Simulation summary

compound; space group; theory; mean atomic volume [Å^3/atom]
Li2LaInSe4; I-42m, tetragonal; DFT (r2SCAN); 24.2
Sc2Zr17Cu6Ga3Si25S4; Amm2; DFT (r2SCAN); 16.7